Simulation summary

DFT-LDA predicts that VZrPtS<sub>6</sub> (P3m1) (on the lattice of HfZrPtS6) has a net spin moment of 0.1 Bohr magnetons per atom.